Calculated properties

Q: What does PBEsol give for a neutral Pd-on-Ga antisite (6-fold site) in ScPdGa4 (P21/m) (24-atom cell)?
A: The electronic DOS in a window of about ±0.4 eV centered on the Fermi energy is 0.337 states/eV per atom.